Simulation summary

r2SCAN+rVV10 predicts that Rh₂Si₂Se [P2₁/m] has a formation energy from the elements of -0.69 eV/atom. r2SCAN gives HfZr₈Os₃B₁₂ [Pmm2] a formation energy from the elements of -0.94 eV/atom.